Q: What does optB86b-vdW give for BiMnO3 (R3) (remark: not the ground state; doubtful: it includes the strain energy of another functional's geometry)?
A: The formation energy is -1.6 eV/atom.

Q: What does MACE-MPA-0 (machine-learned potential) give for VZr4Ti3Si8 (Pm)?
A: The formation energy is -0.8 eV/atom.